Calculated properties

According to DFT-PBEsol, the band of the bend of CH bonded to two C and Rh (mixed with the C-C stretch of CH bonded to two C and Rh; the highest in wavenumber of 6 such; 2 modes per cell) at the reacting site after the step RuCp2 → Ru(C5H5)* + C5H5* on pristine Rh(111) slab (1.0 nm² cell) (remark: not checked against measurements; the product may have lower forms) has an infrared intensity (per cell, field normal to the surface) of 0.0 km/mol. According to r2SCAN + T-matrix, iron in an interstitial position in α-alumina (charge +2) (remark: not checked against measurements; the defect's scattering is probably a little low; a charged defect's resonance can depend on the cell's size) has a lowest resonant phonon-scattering frequency (sharp or broad, from the scattering phase shifts) of 7.3 THz. At the PBEsol ΔSCF on HSE06 geometries level, an O atom (bonded to 2 Si at 1.65 to 1.66 Å with an angle of 131°; 0.7 Å from the defect's centre; 3.3 Å into the amorphous Si2N2O from the interface) at an N vacancy (charge 0; spin moment 1 μB; 2.7 Å into the amorphous Si2N2O from the interface) in a stack of (001)Si/Si₂N₂O structure (remark: atoms' shifts narrowly missed their lab check; one small model of the interface; the mean of any spin-split line; atoms move off their sites) shows a core-level O 1s binding-energy shift (relative to the same atom without the defect) of 0.13 eV. According to binary-encounter-Bethe (BEB) theory on G0W0 levels//ωB97X-D3(BJ), gaseous HfCl(NMe2)2 (name: chlorobis(dimethylamido)hafnium) (remark: not checked against measurements) has an electron-impact ionization rate coefficient (Maxwellian electrons, kT = 2 eV) of 1.7e-15 m³/s, an electron-impact ionization rate coefficient (Maxwellian electrons, kT = 3 eV) of 9.1e-15 m³/s, an electron-impact ionization rate coefficient (Maxwellian electrons, kT = 5 eV) of 4.5e-14 m³/s and an electron-impact ionization rate coefficient (Maxwellian electrons, kT = 10 eV) of 2e-13 m³/s. According to DFT (r2SCAN), substitutional boron complexed with substitutional selenium in silicon-I (net spin 0 μB at charge +1 and 1 μB at charge 0) (remark: such energies were too low in their lab check) has a vertical emission energy if radiative (electron capture at charge +1) of 0.21 eV, a vertical photoionization energy (electron release from charge 0) of 0.26 eV, a vertical emission energy if radiative (hole capture at charge 0) of 0.51 eV and a vertical photoionization energy (hole release from charge +1) of 0.56 eV. According to DFT (r2SCAN), an In atom (neighbours O at 2.03, 2.10, 2.10, 2.20 and 2.34 Å; nearest metal Ga at 3.19 Å; 2.36 Å from the defect) at an O vacancy (charge +2; the missing O was bonded to 2 In and 2 Ga; nearest metals Ga at 2.2 Å, Ga at 2.3 Å, In at 2.3 Å, In at 2.4 Å and Ga at 3.6 Å) in amorphous indium-gallium oxide (3:1 In:Ga) (remark: such values missed their lab check, which had only other elements; a learned potential made the glass) has a quadrupole coupling C_Q of ¹¹⁵In of -255 MHz and a field-gradient asymmetry η of 0.66. At the PBEsol on r2SCAN+rVV10 geometries level, anatase TiO₂:Sc,Cl (1 Sc replacing Ti, 1 Cl replacing O, 16-formula-unit cell) (lowest arrangement found, stress-free, space group Pm, the ideal anatase cell's axes a ≤ b) (remark: not checked against measurements) shows a mean Born effective charge of O along a of -3.20 e, a mean Born effective charge of O along b of -3.04 e, a mean Born effective charge of O along c of -2.83 e, a mean Born effective charge of Cl along a of -0.39 e, a mean Born effective charge of Cl along b of -2.11 e and a mean Born effective charge of Cl along c of -0.90 e. According to optB88-vdW//rev-vdW-DF2, the reaction O2* → 2 O* on Ir(211) precovered with 1.6 hfac per nm² (1.82 nm² cell, hfac: hexafluoroacetylacetonate) (remark: not checked against measurements) has a reaction energy (each species adsorbed separately) of -1.99 eV. At the HSE06 ΔSCF on r2SCAN+rVV10 geometries level, a Cl atom (in CH2AlCl; bonded to Al) of reacted AlMe2Cl (split into CH2AlCl (on C), CH3 (on C) and H (on C)) on bare diamond(100), with symmetric dimers (2×1) (coverage 0.99 per nm²) (remark: not checked against measurements; other products may be lower) shows a core-level Cl 2p3/2 binding-energy shift (relative to Cl bonded to Al in gaseous AlMe2Cl) of -0.08 eV. At the PBEsol on r2SCAN geometries level, iron diffusion by exchange with a vacancy in hafnium nitride [Fm3̄m] (on N's site, paired with a vacancy of N) (remark: the same calculation in r2SCAN missed its lab check) shows an activation energy of diffusion at a fixed vacancy concentration of 2.64 eV. At the PBEsol on HSE06 geometries level, substitutional carbon on the oxygen site complexed with substitutional tungsten on the hafnium site in ordered Hf₀.₅Zr₀.₅O₂ [Pc] (polar orthorhombic phase, Hf and Zr in alternate (001) planes, charge +1, spin 1/2, on the O site with 2 Hf and 1 Zr at a mean 2.11 Å, about C1 symmetry, nucleus: Zr with 6 O at 2.03 to 2.26 Å and 1 C at 2.36 Å, 2.36 Å from the atom with the most spin) (remark: not checked against measurements; this charge is never the stable one) shows a quadrupole coupling eQVzz/h of ⁹¹Zr of -26.7 MHz. According to DD-r2SCAN, substitutional magnesium on the gallium site complexed with substitutional zinc on the gallium site in wurtzite gallium nitride (net spin 2 μB at charge 0 and 1 μB at charge -1) has a transition level above valence band (0/-1) of 0.41 eV and a transition level below conduction band (0/-1) of 3.28 eV. At the RPBE ΔSCF on r2SCAN+rVV10 geometries level, an O atom (in C5MoO5; bonded to C; one of 5 alike) of reacted Mo(CO)6 (split into C5MoO5 (on Cu) and CO (on Cu)) on pristine copper (100) substrate (coverage 0.99 per nm²) (remark: not checked against measurements; other products may be lower) shows a core-level O 1s binding-energy shift (relative to O bonded to C in gaseous hexacarbonylmolybdenum, after adding the adsorbate-free surface's work function) of -3.12 eV. At the hybrid DFT (HSE06) level, substitutional hafnium on the aluminum site complexed with substitutional nitrogen on the oxygen site in rhombohedral perovskite lanthanum aluminate (in its lowest form at each charge) (remark: rough, as the host's stress is far from linear; not checked against measurements) shows a relaxation volume (charge +2, Fermi level at the valence band top) of 19.2 Å³, a relaxation volume (charge +2, Fermi level at the conduction band bottom) of 16.3 Å³, a slope of the formation energy with tensile biaxial strain in the (001) plane (charge +2, Fermi level at the valence band top) of -452 meV/%, a slope of the formation energy with tensile strain under uniaxial stress along [100] (charge +2, Fermi level at the valence band top, minimum over orientations) of -168 meV/% and a slope of the formation energy with tensile strain under uniaxial stress along [100] (charge +2, Fermi level at the valence band top, maximum over orientations) of -41 meV/%. At the level of a mean-field microkinetic model on rev-vdW-DF2 (worse than guessing on published processes), an AB-type thermal ALD process for Ni₂Al₃ on Al-terminated Ni₂Al₃(101̄1) (A = Ni(tmeda)Cl₂, B = Al(CH₃)₃) (doses: 10 Pa for 2 s then 100 Pa for 10 s, with 5 s purges, tmeda: tetramethylethylenediamine) (remark: this model missed its lab check; the precursor already loosens a ligand as it lands; the model has no sink for the precursor's carbon, so any that stays limits growth; saturation is unsure, as dense layers rebuild the surface; no growth of Ni2Al3, with solid C favoured; that may be false, as this functional puts deposition too far uphill) shows a net Al growth per cycle (100 °C) of 0.00 atoms/nm², a net Ni growth per cycle (100 °C) of 0.0071 atoms/nm², a net Al growth per cycle (300 °C) of 0.016 atoms/nm² and a net Ni growth per cycle (300 °C) of 0.00 atoms/nm². At the HSE06 at r2SCAN's lattice level, C on N's site next to Mg on B's site in BN [F-43m] (charge -1, C3v symmetry, atom: the defect's C, with 3 B and 1 Mg as neighbours) shows a single-atom (Einstein) wavenumber (stiffest axis, with all other atoms held) of 1004 cm-1.